First-principles data

r2SCAN gives RuCuBi<sub>2</sub>O<sub>6</sub> (space group No. 146) (at p = 6 GPa) (remark: not the ground state; doubtful) a volume of 12.0 Å³ per atom.